Formula, Symmetry, System, Method, Remark, Result
InGaZnO4, P2/m, "N on O's site next to a vacancy of O, with its cations ordered, on the O site with 2 Ga + 2 Zn neighbours at a mean 1.99 Å and the O site with 2 Ga + 2 Zn neighbours at a mean 1.99 Å, net spin 1 μB at charge +2 and 0 μB at charge +1, in a metastable form at charge +2", r2SCAN, the pair isn't bound at some charges; one charge would lose its carrier to a band; this method missed its lab check, (2+/+) level relative to the valence band maximum -0.15 eV; (2+/+) level's depth below the conduction band minimum 1.94 eV
2H-molybdenum disulfide, -, As in an interstitial position, DD-RSH-CAM, a lower state may be missing; a charge may not be stable; this method missed its lab check, (3+/2+) level relative to the valence band maximum 0.04 eV; (3+/2+) level's depth below the conduction band minimum 1.43 eV
N2 at an selenium site in freestanding monolayer 2H-WSe2, -, -, HSE06, the same atoms are lower as another defect; such values missed their lab check, (+/0) level relative to the valence band maximum 0.22 eV; (+/0) level's depth below the conduction band minimum 1.85 eV; defect level ε(+1/0) with respect to the vacuum level -5.25 eV
wurtzite AlN, P63mc, "Si on N's site, net spin 1 μB at charge 0 and 0 μB at charge -1", r2SCAN, this method missed its lab check, (0/-) level relative to the valence band maximum 2.44 eV; (0/-) level's depth below the conduction band minimum 2.47 eV
gallium nitride, -, "gallium–nitrogen divacancy, minimum-energy configuration at every charge state", HSE06, not checked against measurements, "(0/-) level relative to the valence band maximum 1.41 eV; shift per unit pressure of the (0/-1) defect level measured from the valence band edge, ET − EV -62 meV/GPa; pressure coefficient of EC − ε(0/-1) 100 meV/GPa"
HZO, Pc, "Pt atom occupying a Hf lattice site, total magnetic moment 1 μB for q = -1 and 0 μB for q = -2, metastable configuration at q = -1", DD-r²SCAN, -, (-/2-) level relative to the valence band maximum 2.44 eV; (-/2-) level's depth below the conduction band minimum 3.89 eV
α-silicon nitride, -, "Ir atom occupying a Si lattice site, 6c Wyckoff site, 4 N neighbors, mean distance 1.74 Å", r²SCAN with HSE06 band edges, "spin-orbit coupling matters here, and is left out; less sure for a partly filled d or f shell; an unsure finite-size correction; a charge may not be stable; the host's gap may be too narrow", (2-/3-) level relative to the valence band maximum 4.50 eV; (2-/3-) level's depth below the conduction band minimum 1.63 eV
an adatom of Y on free-standing monolayer 2H-WS2, -, -, HSE06, such values missed their lab check, (2+/+) level relative to the valence band maximum 0.50 eV; (2+/+) level's depth below the conduction band minimum 1.86 eV; defect level ε(+2/+1) with respect to the vacuum level -5.61 eV